AM05 predicts that oxygen-site nitrogen in calcite-type ScBO3 (16.7% N substitution) has a M_tot per cell of 1 Bohr magnetons and a highest spin moment of any atom of 0.527 Bohr magnetons.
DFT-PBEsol gives oxygen-site hydrogen (site 1 of 2) in GeHfO4 [No. 186] (substitution level 1/24) a M_tot per cell of 1 Bohr magnetons.